Crystal & Space group & System & Functional & Remark & Result \\
\hline
NiPdF6 & R-3 & at 300 K & r2SCAN+U & - & κL 13 W/mK; lattice thermal conductivity κl in the absence of isotopic disorder 13 W/mK; κL at 100 nm grain size 8.6 W/mK; thermal diffusivity of the lattice 4.4 mm²/s; CV 2.86 MJ/(m³ K); mode-heat-capacity-weighted average anharmonic linewidth as a percentage of frequency 1.9 \\
Ni9O10 & P-1 & temp. 300 K & r2SCAN+U & - & lattice thermal conductivity (κl) along [100] 13 W/mK; lattice thermal conductivity κl in the b direction 13 W/mK; κ_lat (c axis) 11 W/mK \\
La2FeSbO7 & Imma & temp. 600 K & r2SCAN+U & - & κL 1.7 W/mK; lattice thermal conductivity κl in the absence of isotopic disorder 1.7 W/mK; κL at 100 nm grain size 1.6 W/mK; thermal diffusivity of the lattice 0.59 mm²/s; CV 2.89 MJ/(m³ K); mode-heat-capacity-weighted average anharmonic linewidth as a percentage of frequency 7.8 \\
LaTeCl & P4/nmm & at 600 K & r2SCAN+rVV10 & - & lattice thermal conductivity (κl) along [100] 2.2 W/mK; lattice thermal conductivity κl in the b direction 2.2 W/mK; κ_lat (c axis) 1.7 W/mK \\
Sr4LaO(BO3)3 & Cm & at 300 K & r2SCAN & - & lattice thermal conductivity (κl) along [100] 1.1 W/mK; lattice thermal conductivity κl in the b direction 1.2 W/mK; κ_lat (c axis) 1.6 W/mK \\
Al2(Se2O5)(SeO3)2 & Pc & temp. 600 K & r2SCAN & - & lattice thermal conductivity (κl) along [100] 2.1 W/mK; lattice thermal conductivity κl in the b direction 1.8 W/mK; κ_lat (c axis) 2.2 W/mK \\
Ca2YbRuO6 & P21/c & temp. 600 K & r2SCAN & - & lattice thermal conductivity (κl) along [100] 2.1 W/mK; lattice thermal conductivity κl in the b direction 2.0 W/mK; κ_lat (c axis) 2.1 W/mK \\
CrV2S6 & P2/c & at 300 K & r2SCAN+rVV10 & - & κL 5.5 W/mK; lattice thermal conductivity κl in the absence of isotopic disorder 5.5 W/mK; κL at 100 nm grain size 3.4 W/mK; thermal diffusivity of the lattice 2.8 mm²/s; CV 1.99 MJ/(m³ K); mode-heat-capacity-weighted average anharmonic linewidth as a percentage of frequency 2.9 \\
LaCo3Cr4O12 & Im-3 & temp. 300 K & r2SCAN+U & - & κL 14 W/mK; lattice thermal conductivity κl in the absence of isotopic disorder 14 W/mK; κL at 100 nm grain size 7.6 W/mK; thermal diffusivity of the lattice 4.4 mm²/s; CV 3.08 MJ/(m³ K); mode-heat-capacity-weighted average anharmonic linewidth as a percentage of frequency 0.98 \\
Y4TiSi2O9F6 & Cmcm & temp. 600 K & r2SCAN & - & κL 2.5 W/mK; lattice thermal conductivity κl in the absence of isotopic disorder 2.5 W/mK; κL at 100 nm grain size 2.2 W/mK; thermal diffusivity of the lattice 0.85 mm²/s; CV 3.00 MJ/(m³ K); mode-heat-capacity-weighted average anharmonic linewidth as a percentage of frequency 4.2 \\
La4MnOSe6 & P63mc & temp. 300 K & r2SCAN & - & κL 0.57 W/mK; lattice thermal conductivity κl in the absence of isotopic disorder 0.57 W/mK; κL at 100 nm grain size 0.52 W/mK; thermal diffusivity of the lattice 0.35 mm²/s; CV 1.60 MJ/(m³ K); mode-heat-capacity-weighted average anharmonic linewidth as a percentage of frequency 4.1 \\
RbSc5Te8 & C2/m & at 300 K & r2SCAN+rVV10 & - & lattice thermal conductivity (κl) along [100] 0.77 W/mK; lattice thermal conductivity κl in the b direction 1.7 W/mK; κ_lat (c axis) 0.65 W/mK \\
Ba3Mn2S6 & I4/mmm & at 300 K & r2SCAN+rVV10 & metallic, and in good metals electrons carry most of the heat; the lattice part leaves out scattering by electrons, so may be too high & lattice thermal conductivity (κl) along [100] 2.3 W/mK; lattice thermal conductivity κl in the b direction 2.3 W/mK; κ_lat (c axis) 1.3 W/mK \\
patronite VS4 & C2/c & at 300 K & r2SCAN+rVV10 & - & κL 6.8 W/mK; lattice thermal conductivity κl in the absence of isotopic disorder 6.8 W/mK; κL at 100 nm grain size 4.7 W/mK; thermal diffusivity of the lattice 4.1 mm²/s; CV 1.68 MJ/(m³ K); mode-heat-capacity-weighted average anharmonic linewidth as a percentage of frequency 1.1 \\
Ba6TeSe5 & C2/m & temp. 300 K & r2SCAN+rVV10 & - & κL 4.7 W/mK; lattice thermal conductivity κl in the absence of isotopic disorder 4.8 W/mK; κL at 100 nm grain size 3.2 W/mK; thermal diffusivity of the lattice 4.3 mm²/s; CV 1.09 MJ/(m³ K); mode-heat-capacity-weighted average anharmonic linewidth as a percentage of frequency 1.0 \\
Cr2WF8 & P-1 & temp. 300 K & r2SCAN+U & - & lattice thermal conductivity (κl) along [100] 3.6 W/mK; lattice thermal conductivity κl in the b direction 1.7 W/mK; κ_lat (c axis) 2.4 W/mK \\
CaMg5S6 & C2/m & at 300 K & r2SCAN & - & κL 6.4 W/mK; lattice thermal conductivity κl in the absence of isotopic disorder 6.5 W/mK; κL at 100 nm grain size 4.6 W/mK; thermal diffusivity of the lattice 3.2 mm²/s; CV 2.02 MJ/(m³ K); mode-heat-capacity-weighted average anharmonic linewidth as a percentage of frequency 1.8 \\
RbLaMo2O8 & P4/nnc & at 300 K & r2SCAN & - & κL 1.8 W/mK; lattice thermal conductivity κl in the absence of isotopic disorder 1.8 W/mK; κL at 100 nm grain size 1.6 W/mK; thermal diffusivity of the lattice 0.93 mm²/s; CV 1.95 MJ/(m³ K); mode-heat-capacity-weighted average anharmonic linewidth as a percentage of frequency 2.9 \\
Gd3WO6(BO3) & P63 & temp. 300 K & r2SCAN & - & lattice thermal conductivity (κl) along [100] 2.4 W/mK; lattice thermal conductivity κl in the b direction 2.4 W/mK; κ_lat (c axis) 3.3 W/mK \\
HgZnTe2 & Pna21 & at 300 K & r2SCAN+rVV10 & - & lattice thermal conductivity (κl) along [100] 0.77 W/mK; lattice thermal conductivity κl in the b direction 0.81 W/mK; κ_lat (c axis) 0.92 W/mK \\
CaAlSiN3 & P21 & at 600 K & r2SCAN & - & lattice thermal conductivity (κl) along [100] 9.1 W/mK; lattice thermal conductivity κl in the b direction 11 W/mK; κ_lat (c axis) 9.8 W/mK \\
BaAu2SiTe4 & I222 & temp. 300 K & r2SCAN+rVV10 & - & lattice thermal conductivity (κl) along [100] 0.79 W/mK; lattice thermal conductivity κl in the b direction 0.33 W/mK; κ_lat (c axis) 0.59 W/mK \\
Sn3GeS4 & Pm & at 600 K & r2SCAN+rVV10 & - & lattice thermal conductivity κl in the b direction 2.0 W/mK \\
CuInF6 & R-3 & temp. 600 K & r2SCAN & - & lattice thermal conductivity (κl) along [100] 3.1 W/mK; lattice thermal conductivity κl in the b direction 3.1 W/mK; κ_lat (c axis) 4.3 W/mK \\